DFT results

Compound; System; Functional; Remark; Result
an O dangling bond (backed by two Hf) near the interface of amorphous HfO2 on monolayer WS2; 1.1 Å into the amorphous HfO2 from interface 2, total charge 0, reaction: O-H + H′2 → O-H′ + HH′; RPBE; "one path at one site in one model; not checked against measurements"; "forward barrier 2.63 eV; reverse barrier 2.63 eV; reaction energy (final less initial state) 0.00 eV"
O vacancy near the interface of SiO2 on Si-strained Si0.75Ge0.25(001); 5.7 Å into the amorphous SiO2 from interface 1, total charge 0, reaction: Si-Si + H2 → Si-H + H-Si; hybrid DFT (HSE06); "one path at one site in one model; not checked against measurements"; "forward barrier 1.70 eV; reverse barrier 3.54 eV; reaction energy (final less initial state) -1.84 eV"
N_2O≡Si dangling bond near the Si(001)/Si2N2O interface; 3.4 Å into the amorphous Si2N2O from interface 2, total charge 0, reaction: Si-F + H2O → Si-OH + HF; hybrid DFT (HSE06); "one path at one site in one model; not checked against measurements"; forward barrier 1.53 eV
vacant O site near the boundary between non-crystalline SiO2 and non-crystalline InGaZnO4 (model 2); 2.3 Å into the amorphous InGaZnO4 from interface 1, total charge +1, reaction: H in the O vacancy → the vacancy + H on a nearby anion; hybrid DFT (HSE06); "one path at one site in one model; may include a change elsewhere in the stack; not checked against measurements"; forward barrier 1.51 eV
a regular Si-Si bond near the interface of SiO2 on relaxed Si0.25Ge0.75(001); 0.7 Å into the Si0.25Ge0.75 from interface 2, total charge 0, reaction: Si-Si + H2 → Si-H + H-Si; hybrid DFT (HSE06); "one path at one site in one model; a route with other bond changes is lower; not checked against measurements"; "forward barrier 1.69 eV; reverse barrier 2.04 eV"
Si₂Ge≡Ge• centre near the SiO2/relaxed Si0.5Ge0.5(001) interface; 0.9 Å into the Si0.5Ge0.5 from interface 1, total charge 0, reaction: Ge• + HF → Ge-F + H; r2SCAN+rVV10; "one path at one site in one model; the released atom ends up bonded, not free; not checked against measurements"; forward barrier 1.20 eV
near-interfacial V_O in an amorphous Al2O3/InGaZnO4 bilayer, both layers amorphous; 1.6 Å into the amorphous InGaZnO4 from interface 2, total charge +2, reaction: H in the O vacancy + H on a nearby anion → the vacancy + H2; HISS; "one path at one site in one model; the reactants have a lower arrangement; not checked against measurements"; forward barrier 1.45 eV
regular Si-O bond near the interface of nitrided SiO2 on 4H-SiC(11-20); 0.7 Å into the amorphous SiO2 from interface 1, total charge 0, reaction: Si-O + H2O → Si-OH + H-O; RPBE; "one path at one site in one model; may include a change elsewhere in the stack; not checked against measurements"; "forward barrier 1.01 eV; reverse barrier 0.28 eV; reaction energy (final less initial state) 0.73 eV"
O vacancy near the interface of La-doped HfO2/SiO2 on Si(001); 1.8 Å into the amorphous HfO2 from interface 2, the first interface of SiO2 with HfO2, total charge +1, reaction: H in the O vacancy → the vacancy + H on a nearby anion; HISS; "one path at one site in one model; not checked against measurements"; forward barrier 3.33 eV
three-coordinated Si bonded to one Ge, one O and one Si near the interface of HfO2/SiO2 on Si0.75Ge0.25(001) biaxially strained to Si; 0.6 Å into the Si0.75Ge0.25 from interface 1, the upper (001) face of Si0.75Ge0.25 against SiO2, total charge -1, reaction: Si-H → H in one of that atom's back bonds; HISS; "one path at one site in one model; a carrier stays in the bands, so the reacting atoms have another charge; the same calculation in HSE06 missed its lab check"; forward barrier 2.44 eV
ordinary bond between two Si atoms near the SiO2/Si(001) boundary in model 3; 1.6 Å into the Si from interface 1, total charge +1, reaction: Si-H-Si → Si-Si + H on a nearby anion; hybrid DFT (HSE06); "one path at one site in one model; not checked against measurements"; forward barrier 1.46 eV
an O vacancy near the interface of amorphous HfO2 on amorphous SiO2 (model 2); 1.2 Å into the amorphous SiO2 from interface 1, total charge 0, reaction: Si-Si + a free H atom → Si• + H-Si, or a bridge of H; HISS; "one path at one site in one model; not checked against measurements"; "forward barrier 0.12 eV; reverse barrier 0.67 eV; reaction energy (final less initial state) -0.56 eV"
a regular Al-O bond near the interface of amorphous Al2O3 on amorphous InGaZn4O7; 1.3 Å into the amorphous Al2O3 from interface 2, total charge 0, reaction: among the atoms of Al-O + HF, a step that breaks Ga-O, In-O, Zn-F, Zn-O, O-Al, O-H, Al-O and Al-O and forms In-O, Zn-O, O-Al, O-H, O-Al, Al-O, Al-F and Al-F; RPBE; "one path at one site in one model; a more direct path may be much lower; more than one step, with one saddle converged; not checked against measurements"; "forward barrier 1.53 eV; reverse barrier 1.45 eV"
near-interfacial V_O in an amorphous HfO2/In3GaZn2O8 bilayer, both layers amorphous; 2.0 Å into the amorphous In3GaZn2O8 from interface 2, total charge +2, reaction: H in the O vacancy + H on a nearby anion → the vacancy + H2; DFT (r2SCAN); "one path at one site in one model; not checked against measurements"; "forward barrier 1.30 eV; reverse barrier 0.10 eV; reaction energy (final less initial state) 1.20 eV"
normal O site near the interface of an amorphous HfO2 film on amorphous InGa3Zn2O8; 1.7 Å into the amorphous InGa3Zn2O8 from interface 2, total charge +1, reaction: O-H → H on another O, sought towards the channel's middle; HISS; "one path at one site in one model; not checked against measurements"; "forward barrier 0.50 eV; reverse barrier 1.15 eV; reaction energy (final less initial state) -0.65 eV"
dangling bond on a Ga atom back-bonded to two As and one O, near the interface between Al2O3 and In0.5Ga0.5As(001) terminated by cations; 0.5 Å into the In0.5Ga0.5As from interface 2, the lower cation-terminated (001) face of In0.5Ga0.5As against Al2O3, total charge +1, reaction: Ga-H + H on an anion → bare Ga + H2; HISS; "one path at one site in one model; not checked against measurements"; "forward barrier 1.06 eV; reverse barrier 0.34 eV; reaction energy (final less initial state) 0.72 eV"
near-interfacial V_O in an amorphous HfO2/InGaZn4O7 bilayer, both layers amorphous; 1.0 Å into the amorphous HfO2 from interface 1, total charge +1, reaction: H in the O vacancy → the vacancy + H on a nearby anion; DFT (r2SCAN); "one path at one site in one model; not checked against measurements"; "forward barrier 1.27 eV; reverse barrier 0.04 eV; reaction energy (final less initial state) 1.23 eV"
Ga dangling bond with two Sb and one O back-bond near the Al2O3/Ga-terminated GaSb(001) interface; 0.2 Å into the GaSb from interface 1, the upper cation-terminated (001) face of GaSb against Al2O3, total charge 0, reaction: Ga• + H2 → Ga-H + H; hybrid DFT (HSE06); "one path at one site in one model; the released atom ends up bonded, not free; not checked against measurements"; forward barrier 1.34 eV
interface-adjacent O vacancy for o-Hf0.5Zr0.5O2(100) on a-SiO2; 5.0 Å into the amorphous SiO2 from interface 1, total charge 0, reaction: Si-Si + a free H atom → Si• + H-Si, or a bridge of H; RPBE; "one path at one site in one model; may include a change elsewhere in the stack; the start is hardly a minimum; not checked against measurements"; "forward barrier 0.02 eV; reaction energy (final less initial state) -1.49 eV"
near-interfacial oxygen vacancy in the Si4O5N2/Si(001) system; 4.7 Å into the amorphous Si4O5N2 from interface 1, total charge 0, reaction: among the atoms of Si-Si + H2, a step that breaks H-H and forms Si-H and Si-H; DFT (r2SCAN); "one path at one site in one model; a more direct path may be much lower; may include a change elsewhere in the stack; not checked against measurements"; "forward barrier 1.17 eV; reverse barrier 3.81 eV"
O vacancy near the interface in Hf0.5Zr0.5O2/SiO2/Si(001); 0.1 Å into the amorphous Hf0.5Zr0.5O2 from interface 2, the first interface of SiO2 with Hf0.5Zr0.5O2, total charge 0, reaction: the O vacancy + H2 → 2 H on its cations; hybrid DFT (HSE06); "one path at one site in one model; an end point may not be fully relaxed; not checked against measurements"; "forward barrier 0.21 eV; reverse barrier 1.98 eV; reaction energy (final less initial state) -1.77 eV"
normal O site near the interface of an amorphous Al2O3 film on amorphous InGa3Zn2O8; 0.8 Å into the amorphous InGa3Zn2O8 from interface 2, total charge +1, reaction: O-H → H on another O, sought towards the channel's middle; hybrid DFT (HSE06); "one path at one site in one model; an end point may not be fully relaxed; a higher saddle may be missing; the path dips below its start; the reactants have a lower arrangement; not checked against measurements"; forward barrier 0.24 eV
dangling bond of As3≡Ga• type near the GaAs(110)/HfO2 interface; 1.0 Å into the GaAs from interface 2, the lower (110) face of GaAs against HfO2, total charge +1, reaction: Ga-H + H on an anion → bare Ga + H2; hybrid DFT (HSE06); "one path at one site in one model; the reactants have a lower arrangement; not checked against measurements"; "forward barrier 0.09 eV; reaction energy (final less initial state) -0.41 eV"
a regular O atom near the interface of amorphous Al2O3 on ZnO(11-20); 1.3 Å into the amorphous Al2O3 from interface 2, total charge +1, reaction: O-H → H on another O, sought towards the channel's middle; HISS; "one path at one site in one model; the reactants have a lower arrangement; not checked against measurements"; "forward barrier 0.08 eV; reaction energy (final less initial state) -0.48 eV"
V_N near the Si3N4/GaN interface on the polar faces of GaN; 6.0 Å into the GaN from interface 2, the N face, (000-1), of GaN against Si3N4, total charge +1, reaction: the N vacancy + H2 → 2 H on its cations; HISS; "one path at one site in one model; the H2 is bound to the site; the start is hardly a minimum; not checked against measurements"; "forward barrier 0.04 eV; reaction energy (final less initial state) -2.04 eV"
normal O site near the interface of an amorphous HfO2 film on amorphous In2O3; 1.7 Å into the amorphous HfO2 from interface 2, total charge +1, reaction: O-H → H on another O, sought towards the channel's middle; HISS; "one path at one site in one model; not checked against measurements"; forward barrier 0.15 eV
near-interface N dangling bond with mixed back bonds (two Ga, one Al) for Si3N4 on polar-oriented Al0.25Ga0.75N; 1.0 Å into the Al0.25Ga0.75N from interface 2, the N face, (000-1), of Al0.25Ga0.75N against Si3N4, total charge +1, reaction: N-H + H on an anion → bare N + H2; DFT (r2SCAN); "one path at one site in one model; the bonds that change differ from those named; a doubtful saddle; no saddle lies above both ends; more than one step, with one saddle converged; the path dips below its start; a lower spin state wasn't relaxed; not checked against measurements"; forward barrier 4.03 eV
interface-adjacent O vacancy for o-Hf0.5Zr0.5O2(100) on a-Al2O3; 0.7 Å into the amorphous Al2O3 from interface 1, total charge +2, reaction: H in the O vacancy + H on a nearby anion → the vacancy + H2; hybrid DFT (HSE06); "one path at one site in one model; the reactants have a lower arrangement; not checked against measurements"; "forward barrier 0.60 eV; reaction energy (final less initial state) 0.39 eV"
O DB with two Hf back bonds near the amorphous HfO2/monolayer WSe2 interface; 1.5 Å into the amorphous HfO2 from interface 1, total charge 0, reaction: O-H + H′2 → O-H′ + HH′; r2SCAN+rVV10; "one path at one site in one model; not checked against measurements"; "forward barrier 3.71 eV; reverse barrier 3.64 eV; reaction energy (final less initial state) 0.08 eV"